Simulation summary

When an O vacancy near the interface of amorphous ZrO2 on amorphous Al2O3 (1.8 Å into the amorphous ZrO2 from interface 1, at a site bonded to 4 Zr) is calculated with HISS (remark: one site in one model; the glass itself may hold the carrier; a lower structure may be missing; the same calculation in HSE06 missed its lab check), the transition level above valence band of amorphous ZrO2 (+2/+1) is 5.10 eV.